| Crystal | Symmetry | Case | Theory | Remark | Result |
|---|---|---|---|---|---|
| Y2RhZn6 | P-3m1, no. 164 | (11-20) surface, 5.6 Å film | HSE06 hybrid DFT | doubtful: it includes the strain energy of another functional's geometry | surface energy 1.20 J/m2 |
| TaSiP | - | (100) slab, about 8 Å thick (on the ordered crystal's own axes) | GGA-PBEsol | - | lattice constant a 3.400 Å; lattice constant b 7.688 Å; mean distance to the nearest neighbour 2.493 Å; height between the outermost atoms 7.005 Å |
| Ti2Zn5Si | Pbam | (100) surface, 13.7 Å film | GGA-PBEsol | - | mean distance to the nearest neighbour 2.566 Å; distance between the film's outermost nuclei 13.17 Å; shortest distance between two atoms 2.472 Å |
| V5Se4 | I4/m, no. 87 | (110) surface, 19.5 Å film | GGA-PBEsol | - | work function 3.73 eV |
| V3Al | Pm-3n | Mo substituting for Al, 1 in 8 | BEEF-vdW | - | density of states within about 0.4 eV of the Fermi level 1.369 states/eV per atom; net spin moment of the cell 0.007 μB; largest spin moment on one atom 0.000 μB |
| Ta6W5Ru | Immm, no. 71 | (001) surface, 13.6 Å film | MACE-MPA-0 (machine-learned potential) | - | surface energy 2.99 J/m2 |
| Ti3AuAl2 | P4/mmm | (110) surface, 8.0 Å film | EAM (force field) | - | surface energy 1.11 J/m2 |
| TiV2WN2 | Imm2, no. 44 | - | r2SCAN meta-GGA | - | lattice constant a 3.936 Å; lattice constant b 4.221 Å; lattice constant c 8.264 Å; density 8.747 g/cm³; mean distance to the nearest neighbour 2.001 Å; shortest distance between two atoms 1.969 Å |
| InBiTe2 | R3m, no. 160 | (11-20) surface, 13.1 Å film | HSE06 hybrid DFT | - | calculated band gap 1.06 eV |
| Zr6AuAg | I4/mmm, no. 139 | - | PET-OMat-S (machine-learned potential) | without LO-TO splitting | top optical phonon 205 cm-1 |
| SrAg2Zn | R3m, no. 160 | neutral Zn monovacancy (V_Zn), 32-atom cell, from the pure elements | DFT-LDA | doubtful: it includes the strain energy of another functional's geometry | defect formation energy 1.25 eV |
| SbS2 | C2/m, no. 12 | 2D sheet, 4 layers | HSE06+D3 | - | electron affinity 3.42 eV |
| Li3Hg2In3Se3S5 | P1, no. 1 | - | SevenNet-0 (machine-learned potential) | - | volume 25.6 Å³/atom |
| Mg5SSe4 | Immm, no. 71 | (010) surface, 10.8 Å film | GGA-PBEsol | - | ionization energy 5.25 eV |
| Co8P8Te5Se3 | P1, no. 1 | - | SevenNet-0 (machine-learned potential) | - | volume 16.0 Å³/atom |
| Mn2ZnGa9 | P1, no. 1 | far pair | HSE06 hybrid DFT | - | density of states within about 0.4 eV of the Fermi level 0.361 states/eV per atom; spin polarisation near the Fermi level -34.65 %; net spin moment of the cell 12.46 μB; largest spin moment on one atom 3.362 μB |
| Sb6Se4Te5 | C2/m, no. 12 | 2D sheet, 1 layer | rVV10 | - | energy of formation -0.09 eV/atom |
| CuGa2PS2 | I-4m2 | - | PET-OMAD-S (machine-learned potential) | - | shear modulus (Hill average) 36.61 GPa; Young's modulus (Hill average) 95.50 GPa; Poisson's ratio (Hill average) 0.304; longitudinal speed of sound in a polycrystal 5.460 km/s; transverse speed of sound in a polycrystal 2.896 km/s; elastic Debye temperature 361.7 K |
| MgLa2Pd2 | P4/mbm, no. 127 | neutral Pd monovacancy (V_Pd), 30-atom cell, from the pure elements | SCAN+rVV10 | doubtful: it includes the strain energy of another functional's geometry | defect formation energy 1.83 eV |
| V4Fe5Ga | P4/mmm | (110) surface, 4.0 Å film | GGA-PBEsol | doubtful | net moment 0.22 μB/atom |
| CaIrInGa2Al | Pmma, no. 51 | - | r2SCAN meta-GGA | - | lattice constant a 7.845 Å; lattice constant b 4.146 Å; lattice constant c 7.149 Å |
| In5Al3As8 | P222, no. 16 | neutral Al monovacancy (V_Al) (site 2 of 2), 32-atom cell | GGA-PBEsol | - | calculated widest gap near the Fermi level 0.342 eV; calculated gap between filled and empty levels 0.000 eV |
| CaLa5 | P4/mmm, no. 123 | (110) surface, 10.3 Å film | GGA-PBEsol | - | density of states within about 0.2 eV of the Fermi level 1.900 states/eV per atom |
| TiV2Mo | Fm-3m, no. 225 | (110) surface, 8.6 Å film | HSE06 hybrid DFT | - | work function 4.60 eV |